Computed values

Q: What does r2SCAN give for Sm3ZnC in Pm-3m (remark: 4f levels left out)?
A: The calculated bandgap is 0.0 eV.